Simulation summary

At the DFT-HSE06 level, Sc substituting for U in UReB3 (P63/mmc) (1 in 12) (remark: doubtful) shows a N(E) within ~0.4 eV of E_F of 0.294 states/eV per atom.